DFT results

hexagonal barium palladium oxide (BaPdO<sub>3</sub>) (No. 182) by SevenNet-0 (machine-learned potential) -> Hill shear modulus 26.51 GPa, isotropic Young's modulus in the Voigt–Reuss–Hill (VRH) scheme 71.52 GPa, elastic stiffness coefficient c<sub>11</sub> 108.5 GPa, elastic stiffness coefficient c<sub>12</sub> 66.84 GPa, elastic stiffness coefficient c<sub>13</sub> 58.82 GPa, elastic stiffness coefficient c<sub>33</sub> 123.5 GPa
Al2CS (P-4m2) by PET-OMat-S (machine-learned potential) -> Hill shear modulus 67.49 GPa, isotropic Young's modulus in the Voigt–Reuss–Hill (VRH) scheme 168.6 GPa, elastic stiffness coefficient c<sub>11</sub> 240.4 GPa, elastic stiffness coefficient c<sub>12</sub> 20.59 GPa, elastic stiffness coefficient c<sub>13</sub> 75.00 GPa, elastic stiffness coefficient c<sub>33</sub> 184.3 GPa
monoclinic AlGaInYP<sub>4</sub> (No. 6) by PET-OMAD-S (machine-learned potential) (remark: doubtful: the cell is unstable against strain in DFT) -> Hill shear modulus 12.01 GPa, isotropic Young's modulus in the Voigt–Reuss–Hill (VRH) scheme 34.05 GPa, ν<sub>H</sub> 0.417, v<sub>L</sub> (polycrystal) 4.787 km s⁻¹, polycrystalline transverse sound velocity 1.803 km s⁻¹, elastic Debye temperature θ<sub>D</sub> 211.6 K
TaMo2N (C2/m) by MACE-MPA-0 (machine-learned potential) -> Hill shear modulus 79.25 GPa, isotropic Young's modulus in the Voigt–Reuss–Hill (VRH) scheme 215.4 GPa, ν<sub>H</sub> 0.359, v<sub>L</sub> (polycrystal) 5.513 km s⁻¹, polycrystalline transverse sound velocity 2.587 km s⁻¹, elastic Debye temperature θ<sub>D</sub> 363.6 K
tetragonal barium aluminum tantalate (Ba<sub>2</sub>AlTaO<sub>6</sub>) (No. 123) by PBEsol -> Hill shear modulus 114.3 GPa, isotropic Young's modulus in the Voigt–Reuss–Hill (VRH) scheme 280.8 GPa, ν<sub>H</sub> 0.228, v<sub>L</sub> (polycrystal) 6.547 km s⁻¹, polycrystalline transverse sound velocity 3.887 km s⁻¹
cubic barium strontium germanide (BaSrGe) (No. 216) by vdW-DF2 -> Hill shear modulus 11.01 GPa, isotropic Young's modulus in the Voigt–Reuss–Hill (VRH) scheme 28.31 GPa, elastic stiffness coefficient c<sub>11</sub> 48.18 GPa, elastic stiffness coefficient c<sub>12</sub> 8.93 GPa, elastic stiffness coefficient c<sub>44</sub> 7.32 GPa, ν<sub>H</sub> 0.286
tetragonal intermetallic YCuIn<sub>5</sub> (No. 123) by SevenNet-l3i5 (machine-learned potential) -> Hill shear modulus 7.99 GPa, isotropic Young's modulus in the Voigt–Reuss–Hill (VRH) scheme 22.79 GPa, elastic stiffness coefficient c<sub>11</sub> 61.62 GPa, elastic stiffness coefficient c<sub>12</sub> 47.60 GPa, elastic stiffness coefficient c<sub>13</sub> 45.35 GPa, elastic stiffness coefficient c<sub>33</sub> 60.84 GPa
orthorhombic Ba<sub>4</sub>SSe<sub>3</sub> (No. 47) by PET-MAD-S 1.6+D3(BJ) (machine-learned potential) -> Hill shear modulus 26.04 GPa, isotropic Young's modulus in the Voigt–Reuss–Hill (VRH) scheme 64.72 GPa, ν<sub>H</sub> 0.243, v<sub>L</sub> (polycrystal) 3.980 km s⁻¹, polycrystalline transverse sound velocity 2.320 km s⁻¹, elastic Debye temperature θ<sub>D</sub> 234.0 K
cubic intermetallic YRhPdZn (No. 216) by SevenNet-0 (machine-learned potential) -> Hill shear modulus 4.92 GPa, isotropic Young's modulus in the Voigt–Reuss–Hill (VRH) scheme 14.55 GPa, elastic stiffness coefficient c<sub>11</sub> 117.9 GPa, elastic stiffness coefficient c<sub>12</sub> 113.9 GPa, elastic stiffness coefficient c<sub>44</sub> 8.89 GPa, ν<sub>H</sub> 0.479
monoclinic YLi<sub>2</sub>SbTe<sub>4</sub> (No. 10) by PET-OMAD-S (machine-learned potential) -> Hill shear modulus 23.48 GPa, isotropic Young's modulus in the Voigt–Reuss–Hill (VRH) scheme 57.37 GPa, ν<sub>H</sub> 0.222, v<sub>L</sub> (polycrystal) 3.437 km s⁻¹, polycrystalline transverse sound velocity 2.056 km s⁻¹, elastic Debye temperature θ<sub>D</sub> 224.5 K
monoclinic cesium lead zinc telluride (Cs<sub>2</sub>PbZn<sub>2</sub>Te<sub>4</sub>) (No. 12) by r²SCAN -> Hill shear modulus 12.97 GPa, isotropic Young's modulus in the Voigt–Reuss–Hill (VRH) scheme 32.45 GPa, ν<sub>H</sub> 0.251, v<sub>L</sub> (polycrystal) 2.655 km s⁻¹, polycrystalline transverse sound velocity 1.530 km s⁻¹
Au3Pd2 (Immm) by EAM (force field) -> Hill shear modulus 35.19 GPa, isotropic Young's modulus in the Voigt–Reuss–Hill (VRH) scheme 98.92 GPa, ν<sub>H</sub> 0.406, v<sub>L</sub> (polycrystal) 3.653 km s⁻¹, polycrystalline transverse sound velocity 1.455 km s⁻¹, elastic Debye temperature θ<sub>D</sub> 194.5 K
orthorhombic hafnium tungsten silicide (HfWSi) (No. 46) by PET-OMat-S (machine-learned potential) -> Hill shear modulus 83.00 GPa, isotropic Young's modulus in the Voigt–Reuss–Hill (VRH) scheme 217.1 GPa, ν<sub>H</sub> 0.308, v<sub>L</sub> (polycrystal) 4.764 km s⁻¹, polycrystalline transverse sound velocity 2.511 km s⁻¹, elastic Debye temperature θ<sub>D</sub> 328.9 K
Mg2ZnCd2S5 (Imm2) by PET-OMAD-S+D3(BJ) (machine-learned potential) -> Hill shear modulus 18.20 GPa, isotropic Young's modulus in the Voigt–Reuss–Hill (VRH) scheme 49.95 GPa, maximum zone-centre vibrational frequency of the computational cell 372.5 cm^-1, enthalpy of mixing ΔH<sub>mix</sub> from the Imm2 end members Mg<sub>2</sub>Zn<sub>3</sub>S<sub>5</sub> and Mg<sub>2</sub>Cd<sub>3</sub>S<sub>5</sub> 1.460 meV per atom, ν<sub>H</sub> 0.372, v<sub>L</sub> (polycrystal) 4.874 km s⁻¹
chalcopyrite copper gallium ditelluride (No. 122) by PET-OMAD-S (machine-learned potential) -> Hill shear modulus 22.42 GPa, isotropic Young's modulus in the Voigt–Reuss–Hill (VRH) scheme 58.98 GPa, elastic stiffness coefficient c<sub>11</sub> 71.38 GPa, elastic stiffness coefficient c<sub>12</sub> 44.30 GPa, elastic stiffness coefficient c<sub>13</sub> 43.95 GPa, elastic stiffness coefficient c<sub>33</sub> 71.36 GPa; vs measured: Young's modulus = 60.4 GPa (chalcopyrite, ultrasound)
cubic manganese zinc oxide (Mn<sub>3</sub>ZnO<sub>4</sub>) (No. 215) by HSE06 (remark: not the ground state) -> Hill shear modulus 30.30 GPa, isotropic Young's modulus in the Voigt–Reuss–Hill (VRH) scheme 84.24 GPa, maximum zone-centre vibrational frequency of the computational cell 521.0 cm^-1, max. atomic spin moment m<sub>s</sub> 4.291 μB, enthalpy of mixing ΔH<sub>mix</sub> from the F-43m end members ZnO and MnO -7.154 meV per atom, ν<sub>H</sub> 0.390
monoclinic As<sub>3</sub>PS<sub>6</sub> (No. 4) by rVV10 -> Hill shear modulus 11.79 GPa, isotropic Young's modulus in the Voigt–Reuss–Hill (VRH) scheme 29.91 GPa, maximum zone-centre vibrational frequency of the computational cell 438.5 cm^-1, enthalpy of mixing ΔH<sub>mix</sub> from the P21/c end members As<sub>2</sub>S<sub>3</sub> and P<sub>2</sub>S<sub>3</sub> -1.018 meV per atom, ν<sub>H</sub> 0.269
tetragonal strontium palladium gold silicide (SrPdAuSi<sub>2</sub>) (No. 119) by MACE-MPA-0 (machine-learned potential) -> Hill shear modulus 38.85 GPa, isotropic Young's modulus in the Voigt–Reuss–Hill (VRH) scheme 101.4 GPa, elastic stiffness coefficient c<sub>11</sub> 145.9 GPa, elastic stiffness coefficient c<sub>12</sub> 35.64 GPa, elastic stiffness coefficient c<sub>13</sub> 71.23 GPa, elastic stiffness coefficient c<sub>33</sub> 136.0 GPa
rhombohedral ScFClI (No. 160) by rVV10 -> Hill shear modulus 14.01 GPa, isotropic Young's modulus in the Voigt–Reuss–Hill (VRH) scheme 37.29 GPa, elastic stiffness coefficient c<sub>11</sub> 94.14 GPa, elastic stiffness coefficient c<sub>12</sub> 58.64 GPa, elastic stiffness coefficient c<sub>13</sub> 11.96 GPa
tetragonal intermetallic ScZrRh<sub>2</sub> (No. 123) by MACE-MPA-0 (machine-learned potential) -> Hill shear modulus 40.54 GPa, isotropic Young's modulus in the Voigt–Reuss–Hill (VRH) scheme 111.0 GPa, elastic stiffness coefficient c<sub>11</sub> 184.9 GPa, elastic stiffness coefficient c<sub>12</sub> 109.5 GPa, elastic stiffness coefficient c<sub>13</sub> 122.2 GPa, elastic stiffness coefficient c<sub>33</sub> 191.3 GPa
MoP (P63/mmc) by PET-OMAD-S (machine-learned potential) -> Hill shear modulus 125.4 GPa, isotropic Young's modulus in the Voigt–Reuss–Hill (VRH) scheme 314.8 GPa, E − E(WC-type) 88.41 meV per atom, ν<sub>H</sub> 0.255, v<sub>L</sub> (polycrystal) 7.138 km s⁻¹, polycrystalline transverse sound velocity 4.093 km s⁻¹
orthorhombic LiNaLa<sub>2</sub>Sr<sub>2</sub>S<sub>2</sub>Se<sub>4</sub> (No. 38) by PET-OMat-S (machine-learned potential) -> Hill shear modulus 11.54 GPa, isotropic Young's modulus in the Voigt–Reuss–Hill (VRH) scheme 31.51 GPa, maximum zone-centre vibrational frequency of the computational cell 397.6 cm^-1, ν<sub>H</sub> 0.365, v<sub>L</sub> (polycrystal) 3.513 km s⁻¹, polycrystalline transverse sound velocity 1.619 km s⁻¹
orthorhombic titanium nickel nitride (Ti<sub>3</sub>NiN) (No. 63) by PET-OMat-S (machine-learned potential) -> Hill shear modulus 81.87 GPa, isotropic Young's modulus in the Voigt–Reuss–Hill (VRH) scheme 211.4 GPa, ν<sub>H</sub> 0.291, v<sub>L</sub> (polycrystal) 7.051 km s⁻¹, polycrystalline transverse sound velocity 3.829 km s⁻¹, elastic Debye temperature θ<sub>D</sub> 542.8 K
BaPdInGa (R3m) by PET-MAD-S 1.6 (machine-learned potential) -> Hill shear modulus 21.31 GPa, isotropic Young's modulus in the Voigt–Reuss–Hill (VRH) scheme 56.35 GPa, elastic stiffness coefficient c<sub>11</sub> 92.82 GPa, elastic stiffness coefficient c<sub>12</sub> 50.18 GPa, elastic stiffness coefficient c<sub>13</sub> 34.78 GPa, elastic stiffness coefficient c<sub>33</sub> 64.89 GPa